ZnVO3 (Cmcm) / HSE06 / size of the largest magnetic moment inside any vanadium atomic sphere: 0.72 Bohr magnetons
tetragonal As2CrLa2O2Pd (P-4m2) / r2SCAN / intraband plasma frequency: 2.12 eV / Fermi velocity vF (rms): 2.76 ×10⁵ m/s / resistivity–mean free path product (ρλ): 35.2 ×10⁻¹⁶ Ω m² / minimum plasma energy ħω_p: 0.05 eV / largest intraband plasma frequency: 2.60 eV / resistivity × MFP along the best axis: 23.5 ×10⁻¹⁶ Ω m²
tetragonal Ag2BiSn (P4/mmm) / r2SCAN / Bi 6s electron count per atom (filled states): 1.9 / centre of gravity of the occupied Bi 6s states with respect to the Fermi energy: -11.07 eV / Bi 6p electron count per atom (filled states): 3.4 / centre of gravity of the occupied Bi 6p states with respect to the Fermi energy: -3.17 eV
rhombohedral Cl6LiSc2 (R3) / r2SCAN / valence-band effective DOS at 300 K: 1e+20 cm⁻³
triclinic C26H32N2 (P-1) / r2SCAN+rVV10 / ⟨q_Bader⟩(C): 0.08 e / ⟨q_Bader⟩(H): 0.01 e / ⟨q_Bader⟩(N): -1.18 e
tetragonal CrLa3N5 (I4/mcm) / r2SCAN / N 2p electron count per atom (filled states): 3.9 / occupied N 2p band centre relative to the VBM: -2.66 eV
rhombohedral AcCa2S6U (R3) / r2SCAN+rVV10 / average volume per atom: 27 Å^3/atom
tetragonal Al9Pd2Sr (I41/amd) / r2SCAN (remark: metallic, and in good metals electrons carry most of the heat) / bulk-to-shear modulus ratio: 2.68 / longitudinal speed of sound: 5.66 km/s / vt: 2.83 km/s / Debye-averaged speed of sound: 3.17 km/s / Debye characteristic temperature: 365 K / minimum lattice thermal conductivity: 0.94 W/(m K)
orthorhombic Ag2LaSr (Amm2) / r2SCAN / N(EF): 0.75 per eV per atom
C8H8Br2N2OSTe (P-1) / r2SCAN+rVV10 shifted to the HSE06 gap / n(0): 2.07 / optical permittivity ε_opt: 4.30 / real part of the complex refractive index at 589 nm: 2.39 / zero-frequency electronic birefringence Δn(0): 0.593 / refractive-index anisotropy at 589 nm: 1.049 / photon energy hν at the 1 per micron onset of direct absorption: 2.38 eV
tetragonal H5RhSr2 (I4mm) / r2SCAN / m*_DOS (electrons): 0.81 mₑ / effective DOS Nc (T = 300 K): 1.8e+19 cm⁻³ / ΔE to next CB: 1.51 eV / hole effective mass mp*: 1.7 mₑ / DOS effective mass m*_DOS (holes): 3.7 mₑ / valence-band effective DOS at 300 K: 1.8e+20 cm⁻³
orthorhombic As3LaSi (Pna21) / r2SCAN shifted to the HSE06 gap / n(0): 3.51 / optical permittivity ε_opt: 12.3 / real part of the complex refractive index at 589 nm: 4.04 / zero-frequency electronic birefringence Δn(0): 0.188 / refractive-index anisotropy at 589 nm: 0.199 / photon energy hν at the 1 per micron onset of direct absorption: 1.20 eV
monoclinic Ac3O10Re2 (C2/m) / r2SCAN / m*_DOS (electrons): 3.5 mₑ / effective DOS Nc (T = 300 K): 1.6e+20 cm⁻³ / spacing of the two lowest conduction bands in the spin channel of the CBM: 0.22 eV / hole effective mass mp*: 8.2 mₑ / DOS effective mass m*_DOS (holes): 11 mₑ / valence-band effective DOS at 300 K: 9.3e+20 cm⁻³
monoclinic Fe2O7Rb8 (P21/c) / r2SCAN+U / conduction-band effective mass at 5° from the normal to the (001) plane: 0.48 mₑ / electron mass 5° off the a-axis: 0.50 mₑ / effective electron mass in the b direction: 0.53 mₑ
orthorhombic MgPRh2 (Pnma) / r2SCAN / enthalpy of formation: -0.8 eV atom⁻¹
C5H4O3 (P212121) / r2SCAN+rVV10 / average Bader volume of C: 8.3 Å3 / average Bader volume of H: 5.8 Å3 / average Bader volume of O: 16.5 Å3